[DD-r2SCAN] ZnGaInO₄ (P2/m), oxygen vacancy adjacent to lithium incorporated on the zinc sublattice (V_{O}–Li_{Zn}), no cation disorder, lowest-energy defect geometry at each charge (remark: not checked against measurements): charge-state transition level (1+/1-) referenced to the VBM = 3.45 eV, rate of change with pressure of E_T − E_V for the (+1/-1) level = -9 meV/GPa, pressure derivative of the (+1/-1) level depth below the conduction-band minimum = 32 meV/GPa
[r2SCAN with HSE06 band edges] zinc blende GaAs (F4̄3m), phosphorus incorporated on the gallium sublattice (P_{Ga}) (remark: spin-orbit coupling matters here, and is left out): charge-state transition level (2+/1+) referenced to the VBM = 0.54 eV, charge-state transition level (2+/1+) under the CBM = 0.81 eV, charge-state transition level (1+/0) referenced to the VBM = 0.91 eV, charge-state transition level (1+/0) under the CBM = 0.45 eV
[r2SCAN] diamond cubic Si (Fd-3m), B on Si's site next to interstitial Mn, in its lowest form at each charge: charge-state transition level (1+/0) referenced to the VBM = 0.37 eV, rate of change with pressure of E_T − E_V for the (+1/0) level = -22 meV/GPa, pressure derivative of the (+1/0) level depth below the conduction-band minimum = 4 meV/GPa
[rev-vdW-DF2] W on S's site in free-standing monolayer WSSe (Janus 2H) (remark: such values missed their lab check): charge-state transition level (0/1-) referenced to the VBM = 1.41 eV, charge-state transition level (0/1-) under the CBM = 0.33 eV, ε(0/-1) − E_vac = -4.23 eV
[dielectric-dependent range-separated hybrid r2SCAN] vacancy of S in free-standing monolayer MoSSe (Janus 2H) (remark: such values missed their lab check): charge-state transition level (1+/0) referenced to the VBM = 0.28 eV, charge-state transition level (1+/0) under the CBM = 2.31 eV, ε(+1/0) − E_vac = -6.05 eV, charge-state transition level (0/1-) referenced to the VBM = 1.97 eV, charge-state transition level (0/1-) under the CBM = 0.62 eV, ε(0/-1) − E_vac = -4.37 eV
[HSE06] ZrO2 (Pca21), Bi on Zr's site (remark: spin-orbit coupling matters here, and is left out; the host's gap may be too narrow; this method missed its lab check): charge-state transition level (1+/1-) referenced to the VBM = 1.95 eV, charge-state transition level (1+/1-) under the CBM = 3.58 eV
[r2SCAN with HSE06 band edges] HfO₂ (Pca2₁), interstitial ruthenium atom (Ruᵢ) (remark: a lower state may be missing; less sure for a partly filled d or f shell; an unsure finite-size correction; the host's gap may be too narrow): charge-state transition level (4+/3+) referenced to the VBM = 0.97 eV, charge-state transition level (4+/3+) under the CBM = 5.12 eV
[DD-r2SCAN] β-Si₃N₄, silver incorporated on the silicon sublattice (Ag_{Si}), energetically preferred configuration in each charge state (remark: not checked against measurements): charge-state transition level (2-/3-) referenced to the VBM = 3.78 eV, rate of change with pressure of E_T − E_V for the (-2/-3) level = 13 meV/GPa, pressure derivative of the (-2/-3) level depth below the conduction-band minimum = 1 meV/GPa
[rev-vdW-DF2] freestanding 1T-SnS₂ monolayer with one F adatom (remark: the same atoms are lower as another defect; such values missed their lab check): charge-state transition level (1+/1-) referenced to the VBM = 0.88 eV, charge-state transition level (1+/1-) under the CBM = 0.61 eV, ε(+1/-1) − E_vac = -6.07 eV
[DD-r2SCAN] 3C-SiC (F-43m), Mo on Si's site, in its lowest form at each charge (remark: not checked against measurements): charge-state transition level (2+/1+) referenced to the VBM = 0.72 eV, rate of change with pressure of E_T − E_V for the (+2/+1) level = 6 meV/GPa, pressure derivative of the (+2/+1) level depth below the conduction-band minimum = -8 meV/GPa
[DD-RSH-CAM] ferroelectric LiTaO3 (R3c), Cu on Li's site (remark: less sure for a partly filled d or f shell; the carriers may be the host's own; a charge may not be stable; this method missed its lab check): charge-state transition level (4+/3+) referenced to the VBM = 0.77 eV, charge-state transition level (4+/3+) under the CBM = 5.85 eV, charge-state transition level (3+/2+) referenced to the VBM = 1.09 eV, charge-state transition level (3+/2+) under the CBM = 5.53 eV
[HSE06] α-Al₂O₃ (R3̄c), nitrogen incorporated on the oxygen sublattice (N_{O}), energetically preferred configuration in each charge state (remark: the spin is unsure; not checked against measurements): charge-state transition level (1+/0) referenced to the VBM = 1.27 eV, rate of change with pressure of E_T − E_V for the (+1/0) level = -9 meV/GPa, pressure derivative of the (+1/0) level depth below the conduction-band minimum = 60 meV/GPa
[DD-RSH-CAM] wurtzite AlN (P63mc), interstitial Ta (remark: a lower state may be missing; the guest may have taken a host atom's site; spin-orbit coupling matters here, and is left out; less sure for a partly filled d or f shell; a charge may not be stable; this method missed its lab check): charge-state transition level (4+/3+) referenced to the VBM = 2.19 eV, charge-state transition level (4+/3+) under the CBM = 4.21 eV
[rev-vdW-DF2] WSe₂ (2H, freestanding monolayer, 2% biaxial compression) with N in place of one Se atom (remark: such values missed their lab check): charge-state transition level (1+/0) referenced to the VBM = -0.36 eV, charge-state transition level (1+/0) under the CBM = 1.90 eV, ε(+1/0) − E_vac = -5.59 eV, charge-state transition level (0/1-) referenced to the VBM = 0.57 eV, charge-state transition level (0/1-) under the CBM = 0.98 eV, ε(0/-1) − E_vac = -4.67 eV
[r2SCAN with HSE06 band edges] GaAl7N8 (Cm), Ru on Al's site, an ordered alloy, on the 4b site with 4 N neighbours at a mean 1.89 Å (remark: less sure for a partly filled d or f shell; the host's gap may be too narrow): charge-state transition level (1-/2-) referenced to the VBM = 4.42 eV, charge-state transition level (1-/2-) under the CBM = 0.80 eV
[r2SCAN] an extra Ge atom in hydrogenated amorphous silicon nitride (SiN:H) with 20% H, mean over cells' lowest sites (remark: not checked against measurements; the glass is a bond-switching model; the guest binds to a flaw of the glass in some cells; a charge between them is left out, as it didn't stay on the guest; inside a band): charge-state transition level (4+/2+) referenced to the VBM = -0.67 eV